Computed values

SevenNet-l3i5 (machine-learned potential) run on Ni2PtPdIr4Si8 (Cm) finished: volume = 14.2 Å3/atom
HSE06@PBE run on Ga3Al5Te4Se4, two-dimensional crystal (remark: doubtful) finished: conduction band minimum below the vacuum level = 3.55 eV
r²SCAN+D3(BJ) run on 2H-WSSe (P63mc), sheet, 3 layers (remark: doubtful) finished: conduction band minimum below the vacuum level = 3.42 eV
DFT (PBE) run on Ge2SSe (P21/m), two-dimensional crystal, 2 layers finished: orientationally averaged effective hole mass (harmonic average) = 0.319 m_0